DFT results

Al$_{3}$Sc [Pm$\bar{3}$m, cubic], one B atom captured by the Sc monovacancy, B next to 4 Al and 1 Sc by r2SCAN -> net Bader charge of boron -3.06 e, B Bader volume 23.3 Å3
InAs [F$\bar{4}$3m, cubic], B substituting for In at the (110) antiphase boundary, after sliding sideways from the ideal structure, charge 0 by r2SCAN -> net atomic charge of B from Bader analysis, site nearest the fault plane 0.00 e, nearest-neighbor distance of B on the site nearest the fault plane 2.157 Å, Bader charge on B in the bulk-like region far from the fault 0.24 e, distance between B and its closest neighboring atom, far from the fault 2.179 Å, defect relaxation volume away from the fault, in the bulk-like region -38.4 Å3
W [Im$\bar{3}$m, cubic], B bound to a monovacancy, B next to 5 W by r2SCAN -> net Bader charge of boron -0.74 e, B Bader volume 11.4 Å3
InN [P6$_{3}$mc, hexagonal], substitutional B on the In site at the (10$\bar{1}$0) IDB*, charge 0 by r2SCAN -> net atomic charge of B from Bader analysis, site nearest the fault plane 2.22 e, nearest-neighbor distance of B on the site nearest the fault plane 1.534 Å, Bader charge on B in the bulk-like region far from the fault 2.23 e, distance between B and its closest neighboring atom, far from the fault 1.538 Å, defect relaxation volume away from the fault, in the bulk-like region -19.1 Å3
substitutional B on the Ti site in amorphous Ti$_{42}$C$_{17}$N$_{41}$, mean over sites by r2SCAN (remark: a learned potential made the glass) -> B Bader charge 2.21 e, Bader volume of B 2.0 Å3, m_B 0.0 μ_B, separation of the boron atom from its closest neighbor 1.44 Å
bare GaN(10$\bar{1}$0) surface, B atom (in BCl2; bonded to 2 Cl, and to N of the surface) of reacted BCl3 (split into BCl2 (on N) and Cl (on Ga)), coverage 1.01 per nm² by r2SCAN on r2SCAN+rVV10 geometries (remark: other products may be lower; less sure, as electrons probably drifted into a level that the hole pulls down) -> B Bader charge (core-hole state, incl. hole charge) 0.90 e, gain in QTAIM electron population of the adsorbate due to the core hole (exaggerates the charge transfer) 0.95
hydroxylated ($\bar{1}$11) face of monoclinic-phase ZrO$_{2}$ bearing 4.5 bridging OH groups per square nanometer, B atom (in B2H6; bonded to 3 H, and to O of the surface) of reacted B2H6 (rearranged), coverage 0.75 per nm² by r2SCAN on r2SCAN+rVV10 geometries (remark: other products may be lower) -> Bader atomic charge q(B) in the electronic ground state 1.96 e, B Bader charge (core-hole state, incl. hole charge) 0.55 e, gain in QTAIM electron population of the adsorbate due to the core hole (exaggerates the charge transfer) 0.50
TiSi [Pnma], interstitial B, most stable site, B next to 2 Si and 4 Ti by r2SCAN -> net Bader charge of boron -1.94 e, B Bader volume 12.8 Å3
α-quartz SiO$_{2}$(0001) with a geminal silanol density of 9.7 nm⁻², B atom (bonded to 3 Cl, and to O of the surface) of intact adsorbed BCl3, coverage 0.70 per nm² by r2SCAN on r2SCAN+rVV10 geometries -> Bader atomic charge q(B) in the electronic ground state 2.13 e, B Bader charge (core-hole state, incl. hole charge) 0.86 e, gain in QTAIM electron population of the adsorbate due to the core hole (exaggerates the charge transfer) 0.35
zinc-blende BN, N$_\text{B}$ defect, charge 0, atom: B with 4 N at 1.46 to 1.59 Å, 2.9 Å from the defect by r2SCAN -> ground-state q$_{Bader}$(B) 2.21 e, change in B Bader charge relative to the perfect crystal 0.02 e
Ti [P6$_{3}$/mmc, hexagonal], migration of the B interstitial, at the highest saddle for diffusion in three dimensions, B next to 6 Ti by r2SCAN -> net Bader charge of boron -2.00 e, B Bader volume 15.8 Å3
clean (100) surface of silicon with p(2×2) ordering of buckled dimers, B atom (in B2H6; bonded to 4 H) of reacted B2H6 (rearranged), coverage 0.85 per nm² by r2SCAN on r2SCAN+rVV10 geometries (remark: other products may be lower) -> Bader atomic charge q(B) in the electronic ground state 1.73 e, B Bader charge (core-hole state, incl. hole charge) -0.08 e, gain in QTAIM electron population of the adsorbate due to the core hole (exaggerates the charge transfer) 0.45
beta-Si3N4 [P63/m], B on Si's site next to C on N's site, charge 0, on the N site with 3 Si at 1.73 Å, atom: B with 3 N at 1.58 to 1.63 Å and 1 C at 1.75 Å, part of the defect by r2SCAN -> ground-state q$_{Bader}$(B) 2.14 e
Mo(110), with half a layer of O in threefold hollows (2×1), B atom (bonded to 4 H and B; 2.5 Å above the adsorbate-free surface's top heavy atom) of intact adsorbed B2H6, coverage 0.89 per nm² by r2SCAN on r2SCAN+rVV10 geometries (remark: at best metastable, as a reacted form is lower) -> Bader atomic charge q(B) in the electronic ground state 1.82 e, B Bader charge (core-hole state, incl. hole charge) -0.20 e, gain in QTAIM electron population of the adsorbate due to the core hole (exaggerates the charge transfer) 0.73
w-AlN, V$_\text{N}$-B$_\text{Al}$, charge +1, atom: B with 3 N at 1.53 Å, part of the defect by r2SCAN (remark: the vacancy's electrons may be shared out unevenly) -> ground-state q$_{Bader}$(B) 2.15 e
B atom dissolved interstitially in amorphous TiN, relaxed from the largest voids, mean over sites by r2SCAN (remark: a learned potential made the glass) -> Bader charge of B at the saddle point of the lowest-barrier hop 1.36 e, volume enclosed by the zero-flux surfaces around B at the lowest-barrier hop's saddle point 4.7 Å3, magnetic moment of B at the saddle point of the lowest-barrier hop 0.0 μ_B, distance from B to its nearest atom at the easiest hop's saddle 1.44 Å
Au [Fm-3m], interstitial B at the intrinsic stacking fault on (111) by r2SCAN (VASP) -> Bader charge on B at the most stable fault site 0.4 e, d$_{min}$(B–Au) at the minimum-energy site in the fault 2.184 Å, Bader charge on B in the bulk-like region far from the fault 0.5 e, smallest boron–gold separation well away from the fault 2.173 Å, defect relaxation volume away from the fault, in the bulk-like region 10.9 Å3
bare Ir(111), B atom (in C2H6B; bonded to 2 C, and to 3 Ir of the surface) of reacted BMe3 (split into C2H6B (on Ir) and CH3 (on Ir)), coverage 0.98 per nm² by r2SCAN on r2SCAN+rVV10 geometries (remark: other products may be lower) -> Bader atomic charge q(B) in the electronic ground state 1.36 e, B Bader charge (core-hole state, incl. hole charge) -0.13 e, gain in QTAIM electron population of the adsorbate due to the core hole (exaggerates the charge transfer) 1.30
Si2N2O [Cmc21], B on Si's site next to N on O's site, charge +2, atom: B with 3 N at 1.38 to 1.48 Å, part of the defect by r2SCAN (remark: the ground state's spin is unsure; the vacancy's electrons may be shared out unevenly) -> ground-state q$_{Bader}$(B) 2.23 e
one additional B atom incorporated in an amorphous Ta$_{2}$N matrix, in one cell, at the highest saddle of the easiest endless path, with nearby atoms N 1.61, Ta 2.30, Ta 2.39, Ta 2.49, Ta 2.67, Ta 2.68 Å away by r2SCAN (remark: a learned potential made the glass) -> Bader effective charge of B 0.14 e, approximate volume change per added B atom 0.3 Å3, max. displacement u$_{max}$ of the host atoms (reached by Ta) 2.04 Å
TiSi$_{2}$ [Fddd, orthorhombic], B$_\text{i}$ defect, most stable site, B next to 4 Si and 2 Ti by r2SCAN -> net Bader charge of boron -2.17 e, B Bader volume 13.3 Å3
TiAl [P4/mmm], B migration by the interstitial mechanism, at the highest saddle for diffusion in three dimensions, B next to 3 Al and 3 Ti by r2SCAN (remark: run without spin, though r2SCAN would give the crystal moments) -> net Bader charge of boron -2.47 e, B Bader volume 17.3 Å3
Pt [Fm-3m], interstitial B at the coherent twin boundary on (111) by r2SCAN -> Bader charge on B at the most stable fault site 0.61 e, nearest-neighbor distance of B at the most stable fault site 2.084 Å, Bader charge on B in the bulk-like region far from the fault 0.65 e, distance between B and its closest neighboring atom, far from the fault 2.077 Å, defect relaxation volume away from the fault, in the bulk-like region 9.2 Å3
hydroxylated α-Al$_{2}$O$_{3}$(0001) (15.3 bridging OH/nm²), B atom (bonded to 3 H, and to O of the surface) of intact adsorbed BH3, coverage 0.73 per nm² by r2SCAN on r2SCAN+rVV10 geometries -> Bader atomic charge q(B) in the electronic ground state 1.89 e, B Bader charge (core-hole state, incl. hole charge) 0.32 e, gain in QTAIM electron population of the adsorbate due to the core hole (exaggerates the charge transfer) 0.40
Ni$_{3}$Al [Pm$\bar{3}$m, cubic], one B atom captured by the Ni monovacancy, B next to 5 Ni by r2SCAN (remark: run without spin, though r2SCAN would give the crystal moments) -> net Bader charge of boron -0.13 e, B Bader volume 8.3 Å3
clean (111) surface of aluminum, B atom (bonded to 3 Cl, and to Al of the surface) of intact adsorbed BCl3, coverage 0.91 per nm² by r2SCAN on r2SCAN+rVV10 geometries -> Bader atomic charge q(B) in the electronic ground state 0.86 e, B Bader charge (core-hole state, incl. hole charge) -0.05 e, gain in QTAIM electron population of the adsorbate due to the core hole (exaggerates the charge transfer) 0.64
an extra B atom in amorphous MoN, in one cell, at the highest saddle of the easiest endless path, with nearby atoms N 2.09, Mo 2.10, Mo 2.16, Mo 2.19, Mo 2.19, Mo 2.22 Å away by r2SCAN (remark: a learned potential made the glass) -> Bader effective charge of B -0.49 e, approximate volume change per added B atom 7.5 Å3, max. displacement u$_{max}$ of the host atoms (reached by Mo) 0.49 Å
SiC [F$\bar{4}$3m, cubic], B substituting for C at the (111) coherent twin boundary, a rotation twin, charge -1 by r2SCAN -> net atomic charge of B from Bader analysis, site nearest the fault plane -2.92 e, nearest-neighbor distance of B on the site nearest the fault plane 1.905 Å, Bader charge on B in the bulk-like region far from the fault -2.93 e, distance between B and its closest neighboring atom, far from the fault 1.907 Å
CuAl$_{2}$ [I4/mcm, tetragonal], migration of the B interstitial, at the highest saddle for diffusion along [001], B next to 4 Al and 2 Cu by r2SCAN -> net Bader charge of boron -2.31 e, B Bader volume 17.2 Å3
TiAl$_{3}$ [I4/mmm, tetragonal], one B atom captured by the Al monovacancy, the lowest of the inequivalent Al sites, B next to 4 Ti and 8 Al by r2SCAN -> net Bader charge of boron -1.28 e, B Bader volume 15.8 Å3
B atom dissolved interstitially in amorphous Ta$_{4}$N$_{5}$, relaxed from the largest voids, mean over sites by r2SCAN (remark: a learned potential made the glass) -> Bader charge of B at the saddle point of the lowest-barrier hop 0.65 e, volume enclosed by the zero-flux surfaces around B at the lowest-barrier hop's saddle point 7.5 Å3, magnetic moment of B at the saddle point of the lowest-barrier hop 0.0 μ_B, distance from B to its nearest atom at the easiest hop's saddle 1.58 Å